Computed values

We ran DFT (r2SCAN) on PtPdGe2 (space group P21/m) and found that its principal component of the electric field gradient at the platinum site is 6.56 ×10²¹ V/m² and its EFG asymmetry parameter η at the Pt site is 0.28.
When the Mössbauer hyperfine parameters of 197Au in Al2GaAuCa (space group I4mm) is calculated with DFT (r2SCAN), the quadrupole splitting ΔEQ of Au is -1.72 mm/s, the principal component of the electric field gradient at the gold site is -16.2 ×10²¹ V/m² and the EFG asymmetry parameter η at the Au site is 0.00.
When As on Ge's site in Ge2SeS (space group Pmc21) (site 2b at 0.5 0.36 0.25) is calculated with hybrid DFT (HSE06), the transition level (+1/-1) above Ev is 0.98 eV and the transition level (+1/-1) below Ec is 0.57 eV.
When a Se-for-As substitution (SeAs) in lanthanum diarsenide (LaAs2) (space group P21/c) (atomic position 4e: 0.46, 0.15, 0.67) is calculated with hybrid DFT (HSE06) (remark: further charges may be stable), the transition level (+1/-1) above Ev is 0.18 eV and the transition level (+1/-1) below Ec is 0.22 eV.
When ScMnLiCl6 (space group P-31c) is calculated with r2SCAN + SOC, the mL(Mn) with spins along the c direction is 0.004 Bohr magnetons and the orbital moment μL of Mn with magnetisation parallel to [1 −1 0] is 0.004 Bohr magnetons.
We ran hybrid DFT (HSE06) on interstitial B diffusion in lanthanum sesquioxide (La2O3) (space group P-3m1) (hexagonal, 3+ charge state) and found that its migration barrier in the (0 0 1) plane is 1.17 eV.
When electrons in 8H-ZnS (space group P63mc) is calculated with HSE06 + SOC, the largest ratio of power factor to scattering time at 900 K is 8.8 ×10¹⁰ W/(m K² s).
When NpNBr (space group P4/nmm) is calculated with r2SCAN+rVV10, the average volume per atom is 20.0 Å³ per atom.
We ran DFT (r2SCAN) on the Mössbauer hyperfine parameters of 197Au in AuPt2Mg3GdLa2 (space group Amm2) and found that its quadrupole splitting ΔEQ of Au is 0.75 mm/s, its principal component of the electric field gradient at the gold site is 7.03 ×10²¹ V/m² and its EFG asymmetry parameter η at the Au site is 0.22.
When a Si-for-P substitution (SiP) in palladium diphosphide (PdP2) (space group C2/c) is calculated with DD-RSH-CAM, the acceptor ionization energy (0/-1) is 0.02 eV and the acceptor level (0/-1) below Ec is 0.84 eV.
When Ca2Cs3Cl6 (space group I4/mmm) is calculated with r2SCAN+rVV10, the electron DOS effective mass is 4.3 mₑ, the NC (300 K) is 2.2e+20 cm⁻³, the E(next same-spin CB) − E(lowest CB) is 0.30 eV, the effective mass (holes) is 19 mₑ, the hole DOS effective mass is 9.7 mₑ and the Nv at 300 K is 7.6e+20 cm⁻³.
We ran hybrid DFT (HSE06) on TcRb2S3 (space group C2/m) and found that its computed VBM–CBM gap is 0.97 eV.
We ran DFT (r2SCAN) on Ir2Nb3Ta3 (space group R32) and found that its principal component of the electric field gradient at the iridium site is -0.07 ×10²¹ V/m², its EFG asymmetry parameter η at the Ir site is 0.00, its Ir quadrupolar coupling magnitude is 1.45 MHz and its highest nuclear quadrupole resonance frequency of iridium is 0.724 MHz.
We ran r2SCAN with HSE06 band edges on Nb on Ti's site in SrTiO3 (space group Imma) (in the growth that favours it most) (remark: further charges may be stable; By its imaginary polar vibration the perfect crystal would distort at 0 K, and these numbers are for the undistorted form) and found that its defect formation energy of the +1 charge state for EF at the valence band edge is -3.25 eV and its defect formation energy of the 0 charge state for EF at the valence band edge is 0.13 eV.
When NbN/6H-SiC (000-1) is calculated with DFT (r2SCAN), the interfacial energy σ is 0.29 J/m2.
We ran r2SCAN + SOC on Bi2CrTi6 (space group P-62m) and found that its m_orb(Cr) for M ∥ b is -0.014 Bohr magnetons and its orbital moment μL of Cr with magnetisation parallel to [210] is -0.016 Bohr magnetons.
When HgMg5Br12 (space group C2/m) is calculated with r2SCAN+rVV10, the principal component of the electric field gradient at the mercury site is 2.24 ×10²¹ V/m², the EFG asymmetry parameter η at the Hg site is 0.01, the Hg quadrupolar coupling magnitude is 21.0 MHz and the highest nuclear quadrupole resonance frequency of mercury is 10.5 MHz.
We ran HSE06 with a spin-orbit shift on a bilayer with PbI2 on top of arsenene and found that its computed band gap Eg of the bottom layer is 2.117 eV and its computed band gap Eg of the top layer is 2.450 eV.
When AlAu3Mg2Gd3 (space group Amm2) is calculated with DFT (r2SCAN), the EFG asymmetry parameter η at the Al site is 0.06.
When Ni6CoFe2Y3 (space group R-3m) is calculated with DFT (r2SCAN), the resistivity–mean free path product along the worst axis is 28.3 ×10⁻¹⁶ Ω m² and the spin polarization of the current is 58 %.
When TiVMn2 (space group Fm-3m) is calculated with DFT (r2SCAN), the incompressibility is 58 GPa.
We ran r2SCAN with HSE06 band edges on a Mg-for-In substitution (Mg_In) in CrVO4-type indium orthovanadate (Δμ at the growth limit of lowest defect ΔHf) and found that its energy of defect formation with the Fermi level at the gap centre is 0.76 eV.
When a Fe-for-Nb substitution (FeNb) in NbGaSr2O6 (space group I4/m) (Δμ at the growth limit of lowest defect ΔHf) is calculated with r2SCAN with HSE06 band edges (remark: further charges may be stable), the defect formation energy of the -3 charge state for EF at the valence band edge is 9.53 eV.
When VTi3Li3O8 (space group C2/m) is calculated with r2SCAN+U shifted to the HSE06 gap, the computed blueshift of the absorption onset from the bandgap is 0.12 eV.
When Cu2SnO3 (space group Imm2) is calculated with HSE06 + SOC, the undoped a-axis Seebeck coefficient at 300 K is 4 uV/K, the undoped a-axis Seebeck coefficient at 600 K is 9 uV/K, the undoped a-axis Seebeck coefficient at 900 K is 7 uV/K, the Seebeck coefficient along b at zero doping and T = 300 K is -48 uV/K, the Seebeck coefficient along b at zero doping and T = 600 K is -60 uV/K and the Seebeck coefficient along b at zero doping and T = 900 K is -72 uV/K.
When a bilayer with PdS2 on top of CdI2 is calculated with r2SCAN+rVV10, the interfacial dipole step ΔV is 0.093 eV.
When NbCo2Ru (space group P4/mmm) is calculated with r2SCAN + SOC, the magneto-crystalline anisotropy energy density K_MCA is 0.18 MJ/m³ and the anisotropy energy E_ani is 0.029 meV per magnetic atom.
When the 193Ir Mössbauer spectrum of GaCrIrO6 (space group P42nm) is calculated with DFT (r2SCAN), the quadrupole splitting ΔEQ of Ir is -5.25 mm/s, the principal component of the electric field gradient at the iridium site is -31.1 ×10²¹ V/m² and the EFG asymmetry parameter η at the Ir site is 0.77.
When a bilayer with Cu2WS4 on top of Bi2Se3 is calculated with r2SCAN+rVV10 with HSE06 band edges, the conduction band lineup (top layer measured from the bottom layer) is 1.608 eV.
When the Mössbauer hyperfine parameters of 193Ir in PtIrW (space group Imm2) is calculated with DFT (r2SCAN), the quadrupole splitting ΔEQ of Ir is 1.12 mm/s, the principal component of the electric field gradient at the iridium site is 6.97 ×10²¹ V/m² and the EFG asymmetry parameter η at the Ir site is 0.49.
We ran DFT (r2SCAN) on the Mössbauer hyperfine parameters of 193Ir in Cu5IrSc6 (space group Cmmm) and found that its quadrupole splitting ΔEQ of Ir is 0.78 mm/s, its principal component of the electric field gradient at the iridium site is 4.63 ×10²¹ V/m² and its EFG asymmetry parameter η at the Ir site is 0.77.
When AgAsS (space group Pnma) is calculated with r2SCAN shifted to the HSE06 gap, the E_onset (direct absorption, α = 10/μm) is 1.42 eV.